Simulation summary

Within SCAN, Ga<sub>3</sub>NBi<sub>2</sub> [P4/mmm] (remark: doubtful: it includes the strain energy of another functional's geometry) is found to have a ΔH<sub>f</sub> of 0.61 eV per atom.
Within DFT-PBEsol, ScGa<sub>2</sub> [P6/mmm] is found to have a ΔH<sub>f</sub> of -0.61 eV per atom.
MnFeHfSn<sub>2</sub> [I-4m2] was studied in DFT (LDA), where its ΔH<sub>f</sub> equals 0.17 eV per atom.
Within MS0, LaCuSe [P4/nmm] (remark: doubtful: it includes the strain energy of another functional's geometry) is found to have a ΔH<sub>f</sub> of -0.74 eV per atom.
ZrCo6Ge6 [P6/mmm] was studied in optB86b-vdW (remark: doubtful: it includes the strain energy of another functional's geometry), where its ΔH<sub>f</sub> equals -0.36 eV per atom.
Within DFT-PBEsol, La<sub>3</sub>Tl [Pm-3m] is found to have a ΔH<sub>f</sub> of -0.28 eV per atom.
Within vdW-DF2, Sb2SSeTe [C2/m] is found to have a ΔH<sub>f</sub> of -0.25 eV per atom.
Within DFT-PBEsol, HfMoNb [P4/nmm] is found to have a ΔH<sub>f</sub> of -0.05 eV per atom.
NbCo<sub>6</sub>Ag<sub>5</sub> [Cmmm] was studied in DFT-r2SCAN (remark: doubtful), where its ΔH<sub>f</sub> equals 0.38 eV per atom.
Within DFT (LDA), HfSeCl<sub>2</sub> [R3m] is found to have a ΔH<sub>f</sub> of -1.25 eV per atom.
VW3Se5Te3 [P3m1] was studied in DFT-HSE06 (remark: doubtful: it includes the strain energy of another functional's geometry), where its ΔH<sub>f</sub> equals -0.27 eV per atom.
Within DFT-HSE06, Ge<sub>9</sub>Sn [I-4] is found to have a ΔH<sub>f</sub> of 0.02 eV per atom.
Sb<sub>2</sub>S<sub>2</sub>Te [I4/mmm] was studied in SevenNet-l3i5 (machine-learned potential), where its ΔH<sub>f</sub> equals -0.01 eV per atom.
Within PET-MAD-S 1.6 (machine-learned potential), Ag<sub>3</sub>Cu<sub>5</sub> [Cm] is found to have a ΔH<sub>f</sub> of 0.11 eV per atom.
Within DFT (LDA), Pb3SnZnTe5 [R3m] is found to have a ΔH<sub>f</sub> of -0.29 eV per atom.
YGeTaO<sub>6</sub> [P312] was studied in SevenNet-l3i5 (machine-learned potential), where its ΔH<sub>f</sub> equals -2.67 eV per atom.
Within MACE-MPA-0 (machine-learned potential), HfVSi<sub>4</sub>C<sub>6</sub> [Cm] is found to have a ΔH<sub>f</sub> of -0.03 eV per atom.
SnBr<sub>2</sub> [Pnma] was studied in rev-vdW-DF2, where its ΔH<sub>f</sub> equals -1.03 eV per atom. As measured, it has a formation enthalpy of -260 kJ/mol (298 K).
Within DFT-HSE06, VNiGe [Pnma] (remark: doubtful: it includes the strain energy of another functional's geometry) is found to have a ΔH<sub>f</sub> of -0.38 eV per atom.
AuGaSe<sub>2</sub> [R-3m] was studied in PET-OMAD-S (machine-learned potential), where its ΔH<sub>f</sub> equals -0.23 eV per atom.
Mg2FeH6 [Fm-3m] was studied in RPA@r²SCAN, where its ΔH<sub>f</sub> equals -0.28 eV per atom. When it is measured, the formation enthalpy is -232.2 kJ/mol.
Within MACE-MPA-0 (machine-learned potential), FeNi4Cd3 [P4/mmm] is found to have a ΔH<sub>f</sub> of 0.05 eV per atom.
Zr<sub>2</sub>Pd<sub>2</sub>InBi [I-42d] was studied in PET-OMAD-S (machine-learned potential), where its ΔH<sub>f</sub> equals -0.62 eV per atom.
MgCu2Zn3Si2 [P3m1] was studied in DFT-PBEsol, where its ΔH<sub>f</sub> equals 0.03 eV per atom.